Computed values

B3PAsSb (space group P3m1)
functional: PBEsol
stiffness matrix element C13: 41.85 GPa
stiffness matrix element C33: 326.4 GPa
stiffness matrix element C44: 103.3 GPa
Poisson's ratio ν$_H$ in the Hill approximation: 0.163
Vickers hardness H$_V$ from an empirical formula: 17.35 GPa
longitudinal sound speed in the polycrystalline material: 7.518 km/s

Y$_2$SiSe (space group P4/mmm)
functional: HSEsol
stiffness matrix element C13: 22.12 GPa
stiffness matrix element C33: 211.9 GPa
stiffness matrix element C44: 39.01 GPa
Poisson's ratio ν$_H$ in the Hill approximation: 0.241
longitudinal sound speed in the polycrystalline material: 5.440 km/s
polycrystalline shear wave velocity: 3.178 km/s

NbCu$_2$Ag intermetallic (space group P4/mmm)
functional: PBEsol
stiffness matrix element C13: 130.2 GPa
stiffness matrix element C33: 197.5 GPa
stiffness matrix element C44: 81.72 GPa
free-carrier plasma energy averaged over all directions: 5.956 eV
unscreened plasma energy in the basal plane: 6.613 eV
c-axis Drude plasma frequency: 4.354 eV

Au2PdSn (space group I-4m2)
functional: PBEsol
stiffness matrix element C13: 135.5 GPa
stiffness matrix element C33: 166.0 GPa
stiffness matrix element C44: 23.78 GPa
free-carrier plasma energy averaged over all directions: 6.215 eV
unscreened plasma energy in the basal plane: 6.236 eV
c-axis Drude plasma frequency: 6.175 eV

CsZnP (cesium zinc phosphide) (space group P-6m2)
functional: HSE06
stiffness matrix element C13: 7.83 GPa
stiffness matrix element C33: 59.65 GPa
stiffness matrix element C44: 14.54 GPa
Poisson's ratio ν$_H$ in the Hill approximation: 0.223
longitudinal sound speed in the polycrystalline material: 3.931 km/s
polycrystalline shear wave velocity: 2.348 km/s

HfSeH2 (space group R-3m)
functional: optB88-vdW
stiffness matrix element C13: 12.91 GPa
stiffness matrix element C33: 56.30 GPa
stiffness matrix element C44: 10.49 GPa
Poisson's ratio ν$_H$ in the Hill approximation: 0.286

Ti$_2$ZnAl intermetallic (space group I4/mmm)
functional: HSE06
stiffness matrix element C13: 102.4 GPa
stiffness matrix element C33: 149.3 GPa
stiffness matrix element C44: 113.0 GPa
Poisson's ratio ν$_H$ in the Hill approximation: 0.315
longitudinal sound speed in the polycrystalline material: 6.069 km/s
polycrystalline shear wave velocity: 3.152 km/s

Al$_5$GaN$_5$Sb (space group R3)
functional: r2SCAN
stiffness matrix element C13: 75.09 GPa
stiffness matrix element C33: 276.1 GPa
stiffness matrix element C44: 68.81 GPa
Poisson's ratio ν$_H$ in the Hill approximation: 0.269
longitudinal sound speed in the polycrystalline material: 7.714 km/s
polycrystalline shear wave velocity: 4.334 km/s

Zn$_2$CsBO$_3$Cl$_2$ (space group R32)
functional: PBEsol
stiffness matrix element C13: 21.49 GPa
stiffness matrix element C33: 30.93 GPa
stiffness matrix element C44: 7.35 GPa
Poisson's ratio ν$_H$ in the Hill approximation: 0.328
longitudinal sound speed in the polycrystalline material: 4.095 km/s
polycrystalline shear wave velocity: 2.073 km/s

CaMgPH (space group R-3m)
functional: PBEsol
stiffness matrix element C13: 27.38 GPa
stiffness matrix element C33: 78.68 GPa
stiffness matrix element C44: 43.72 GPa
Poisson's ratio ν$_H$ in the Hill approximation: 0.205
longitudinal sound speed in the polycrystalline material: 6.884 km/s
polycrystalline shear wave velocity: 4.194 km/s

LaLuS2 (space group P4/mmm)
functional: HISS
stiffness matrix element C13: 27.81 GPa
stiffness matrix element C33: 238.8 GPa
stiffness matrix element C44: 22.30 GPa
Poisson's ratio ν$_H$ in the Hill approximation: 0.303

Li$_4$CdN$_2$ (lithium cadmium nitride) (space group R-3m)
functional: PBEsol
stiffness matrix element C13: 27.77 GPa
stiffness matrix element C33: 220.1 GPa
stiffness matrix element C44: 34.16 GPa
Poisson's ratio ν$_H$ in the Hill approximation: 0.232
longitudinal sound speed in the polycrystalline material: 5.864 km/s
polycrystalline shear wave velocity: 3.466 km/s

RbNaSn$_2$Cl$_6$ (rubidium sodium tin chloride) (space group R3)
functional: PBEsol
stiffness matrix element C13: 10.42 GPa
stiffness matrix element C33: 14.94 GPa
stiffness matrix element C44: 5.25 GPa
Poisson's ratio ν$_H$ in the Hill approximation: 0.417
longitudinal sound speed in the polycrystalline material: 2.304 km/s
polycrystalline shear wave velocity: 0.868 km/s

Sc$_2$SbSe (space group R-3m)
functional: PBEsol
stiffness matrix element C13: 61.80 GPa
stiffness matrix element C33: 122.8 GPa
stiffness matrix element C44: 66.77 GPa
free-carrier plasma energy averaged over all directions: 4.058 eV
unscreened plasma energy in the basal plane: 4.268 eV
c-axis Drude plasma frequency: 3.603 eV

Y$_3$Fe$_2$Mg intermetallic (space group P4/mmm)
functional: r2SCAN
remark: doubtful: it relaxed to a cell whose proportions differ from the given one's by over 8%
stiffness matrix element C13: 33.44 GPa
stiffness matrix element C33: 65.06 GPa
stiffness matrix element C44: 37.07 GPa
maximum atom-resolved spin moment: 2.809 μB
Poisson's ratio ν$_H$ in the Hill approximation: 0.247
longitudinal sound speed in the polycrystalline material: 4.418 km/s

NbZrCN (space group P4/mmm)
functional: PBEsol
stiffness matrix element C13: 115.8 GPa
stiffness matrix element C33: 579.4 GPa
stiffness matrix element C44: 148.2 GPa
Poisson's ratio ν$_H$ in the Hill approximation: 0.235
longitudinal sound speed in the polycrystalline material: 8.398 km/s
polycrystalline shear wave velocity: 4.941 km/s

FePtNi intermetallic (space group I4mm)
functional: HSE06
remark: doubtful: it relaxed to a cell whose proportions differ from the given one's by over 8%
stiffness matrix element C13: 164.4 GPa
stiffness matrix element C33: 236.1 GPa
stiffness matrix element C44: 115.8 GPa
maximum atom-resolved spin moment: 3.535 μB
Poisson's ratio ν$_H$ in the Hill approximation: 0.308
longitudinal sound speed in the polycrystalline material: 4.858 km/s

Hf2IrAg (space group P4/mmm)
functional: HSE06
stiffness matrix element C13: 117.8 GPa
stiffness matrix element C33: 279.3 GPa
stiffness matrix element C44: 79.39 GPa
Poisson's ratio ν$_H$ in the Hill approximation: 0.318
longitudinal sound speed in the polycrystalline material: 4.254 km/s
polycrystalline shear wave velocity: 2.197 km/s

Mg$_3$CdO$_4$ (magnesium cadmium oxide) (space group P3m1)
functional: PBEsol
stiffness matrix element C13: 80.62 GPa
stiffness matrix element C33: 203.4 GPa
stiffness matrix element C44: 29.95 GPa
Poisson's ratio ν$_H$ in the Hill approximation: 0.357
longitudinal sound speed in the polycrystalline material: 6.385 km/s
polycrystalline shear wave velocity: 3.007 km/s

V$_2$GaC (vanadium gallium carbide) (space group R3m)
functional: PBEsol
stiffness matrix element C13: 116.2 GPa
stiffness matrix element C33: 343.0 GPa
stiffness matrix element C44: 147.1 GPa
free-carrier plasma energy averaged over all directions: 3.980 eV
unscreened plasma energy in the basal plane: 4.646 eV
c-axis Drude plasma frequency: 2.088 eV

BaAg$_2$Ga intermetallic (space group R-3m)
functional: PBEsol
stiffness matrix element C13: 22.83 GPa
stiffness matrix element C33: 65.49 GPa
stiffness matrix element C44: 10.35 GPa
free-carrier plasma energy averaged over all directions: 5.015 eV
unscreened plasma energy in the basal plane: 5.903 eV
directionally averaged resistivity–mean free path product: 15.20 10⁻¹⁶ Ω m²

Hf$_2$ZrSSe$_5$ (space group P3m1)
functional: HSE06+D3(BJ)
stiffness matrix element C13: 11.77 GPa
stiffness matrix element C33: 58.89 GPa
stiffness matrix element C44: 18.34 GPa
Poisson's ratio ν$_H$ in the Hill approximation: 0.203

PtSn$_2$S$_2$Se$_4$ (space group P3m1)
functional: r2SCAN+rVV10
stiffness matrix element C13: 17.48 GPa
stiffness matrix element C33: 27.59 GPa
stiffness matrix element C44: 11.11 GPa
Poisson's ratio ν$_H$ in the Hill approximation: 0.246

LiBaScP$_2$ (lithium barium scandium phosphide) (space group I-4m2)
functional: PBEsol
stiffness matrix element C13: 32.37 GPa
stiffness matrix element C33: 65.27 GPa
stiffness matrix element C44: 24.45 GPa
Poisson's ratio ν$_H$ in the Hill approximation: 0.258
longitudinal sound speed in the polycrystalline material: 4.845 km/s
polycrystalline shear wave velocity: 2.768 km/s